Computed values

## the reaction Ru(EtCp)2(g) + 14 (CH3)2NNH2(g) → Ru(s) + 14 CH3NCH2(g) + 14 HCN(g) + 23 H2(g)
ωB97M-V with measured sublimation enthalpies results
remark: this method missed its lab check
ΔrH(298 K): 20.31 eV